Within DFT (r2SCAN), orthorhombic YbF3 (Pnma) is found to have an Yb–F nearest-neighbor distance of 2.17 Å.

Within DFT (r2SCAN), monoclinic BiP3O9 (P21/c) (T = 300 K) is found to have a lattice thermal conductivity κ_L of an individual 100 nm crystallite along the a axis of 1.1 W/(m·K), a grain-interior phonon thermal conductivity parallel to b at 100 nm grain size of 1.6 W/(m·K) and a c-axis κ_ph within one 100 nm crystallite of 1.1 W/(m·K).

Holes in ThNiSn (F-43m) was studied in r²SCAN + spin-orbit coupling (remark: The undoped crystal's own electrons and holes change the coefficient by 10 μV/K or more up to 10¹⁹ per cm³ at 300 K, up to 10²⁰ at 600 K and up to 10²⁰ at 900 K, and the second set's often at heavier doping and lower temperature too. Those values, of which some even have their sign reversed, hang on the gap, and on giving electrons and holes the same relaxation time. HSE06 gives these bands a gap of 0.20 eV), where its maximum power factor divided by relaxation time at 300 K equals 17 ×10¹⁰ W/(m K² s), its maximum power factor divided by relaxation time at 600 K equals 41 ×10¹⁰ W/(m K² s) and its maximum power factor divided by relaxation time at 900 K equals 56 ×10¹⁰ W/(m K² s).

Within DFT (r2SCAN), OsTe2 (Pnnm) (at 600 K) is found to have a 50% quantile of the κ_L-weighted phonon frequency distribution of 83 1/cm and a 90% quantile of the κ_L-weighted phonon frequency distribution of 142 1/cm.